Formula; Symmetry; System; Method; Result
BaMn2PSb; I4mm; spins ferromagnetic; PBEsol+SOC; "electronic DOS in a window of about ±0.4 eV centered on the Fermi energy 0.716 states/eV per atom; max. atomic spin moment ms 1.805 Bohr magnetons; maximum absolute site-resolved orbital moment m_orb 0.037 Bohr magnetons"
Nb₃Ru₅Ni₄; No. 47; -; r2SCAN+rVV10+SOC; electronic DOS in a window of about ±0.4 eV centered on the Fermi energy 0.765 states/eV per atom
Cu₄PbSiS₄Se₂; No. 8; biaxially strained by -3.6% in the (001) plane, cell otherwise fixed; r2SCAN+SOC; electronic DOS in a window of about ±0.4 eV centered on the Fermi energy 0.264 states/eV per atom
TiNbSi₄; No. 12; +1.5% equibiaxial strain in (001); r2SCAN meta-GGA; "electronic DOS in a window of about ±0.4 eV centered on the Fermi energy 0.399 states/eV per atom; E(ε) − E(0) 4.757 meV/atom; average in-plane normal stress (+ tensile, − compressive) 3.608 GPa"
In₅GaP₂As₄; No. 99; -; MS0; electronic DOS in a window of about ±0.4 eV centered on the Fermi energy 0.464 states/eV per atom
Ta₂Nb₂GeP₇; No. 1; -; TASK; electronic DOS in a window of about ±0.4 eV centered on the Fermi energy 0.288 states/eV per atom
ordered Ti₁.₅Zr₀.₅BiP; No. 187; at a pressure of 10 GPa; HSE12s+SOC; electronic DOS in a window of about ±0.4 eV centered on the Fermi energy 0.331 states/eV per atom
Ru₂Ir₉Co; No. 123; +2.4% equibiaxial strain in (001); MS1; "electronic DOS in a window of about ±0.4 eV centered on the Fermi energy 0.914 states/eV per atom; spin polarization P close to the Fermi level 6.37 %"
AgAu₅Sn₄Sb₄; No. 2; -; SOGGA; electronic DOS in a window of about ±0.4 eV centered on the Fermi energy 0.389 states/eV per atom
Ca₃Ag₂Zn₂P₄; No. 164; -; HSEsol; electronic DOS in a window of about ±0.4 eV centered on the Fermi energy 0.028 states/eV per atom
ordered Cu₂Al₀.₅In₀.₅S₃; No. 8; uniaxial strain ∥ [001]: +2%, transverse dimensions constant; DFT-LDA; electronic DOS in a window of about ±0.4 eV centered on the Fermi energy 0.524 states/eV per atom
MgLi₅Mn₃Ni₃; No. 44; -; HISS; "electronic DOS in a window of about ±0.4 eV centered on the Fermi energy 0.307 states/eV per atom; spin polarization P close to the Fermi level -28.32 %; max. atomic spin moment ms 4.445 Bohr magnetons"
Ti₂MnF₉; No. 164; -; DFT-LDA; "electronic DOS in a window of about ±0.4 eV centered on the Fermi energy 0.419 states/eV per atom; spin polarization P close to the Fermi level 63.54 %; max. atomic spin moment ms 4.749 Bohr magnetons"
Cu4Sn2SeSTe4; Cm; -; DFT (PBEsol); electronic DOS in a window of about ±0.4 eV centered on the Fermi energy 0.262 states/eV per atom
PtSn₂Nb₂S₁₀; No. 164; at a pressure of 6 GPa; rev-vdW-DF2; electronic DOS in a window of about ±0.4 eV centered on the Fermi energy 0.287 states/eV per atom
HfNbCrN3; C2/c; -; r2SCAN meta-GGA; "electronic DOS in a window of about ±0.4 eV centered on the Fermi energy 0.365 states/eV per atom; spin polarization P close to the Fermi level 30.32 %; max. atomic spin moment ms 2.651 Bohr magnetons; energy difference ΔE with respect to the Imm2 ordered configuration -9.761 meV/atom"
AuCu3-type LaPd₃; -; -; HSE06 hybrid DFT; electronic DOS in a window of about ±0.4 eV centered on the Fermi energy 0.203 states/eV per atom
Ga4In4As6BiSb; Pm; -; rSCAN; electronic DOS in a window of about ±0.4 eV centered on the Fermi energy 0.076 states/eV per atom
AgCu₂MnSe₄; No. 40; -; r2SCAN meta-GGA; "electronic DOS in a window of about ±0.4 eV centered on the Fermi energy 0.679 states/eV per atom; spin polarization P close to the Fermi level 25.64 %; max. atomic spin moment ms 3.801 Bohr magnetons; energy difference ΔE with respect to the I-42m ordered configuration 12.71 meV/atom"
ordered Au₂Sn₀.₅Ge₀.₅Sb; No. 65; -; r2SCAN meta-GGA; electronic DOS in a window of about ±0.4 eV centered on the Fermi energy 0.413 states/eV per atom
Sn2Se3Te; P-6m2; -; r2SCAN+rVV10; electronic DOS in a window of about ±0.4 eV centered on the Fermi energy 0.422 states/eV per atom
CsMnC₃N₃; No. 225; -0.75% uniaxial deformation along [111]; OFR2; "electronic DOS in a window of about ±0.4 eV centered on the Fermi energy 0.225 states/eV per atom; spin polarization P close to the Fermi level -97.73 %; max. atomic spin moment ms 1.470 Bohr magnetons"
L12 CrPd₃; -; +0.8% equibiaxial strain in (001); r2SCAN meta-GGA; "electronic DOS in a window of about ±0.4 eV centered on the Fermi energy 1.101 states/eV per atom; max. atomic spin moment ms 3.578 Bohr magnetons; E(ε) − E(0) 0.862 meV/atom; average in-plane normal stress (+ tensile, − compressive) 1.131 GPa"
Ca₃Fe₂O₅Cl₂; No. 139; -; r2SCAN meta-GGA; "electronic DOS in a window of about ±0.4 eV centered on the Fermi energy 0.193 states/eV per atom; spin polarization P close to the Fermi level -57.50 %; max. atomic spin moment ms 3.964 Bohr magnetons"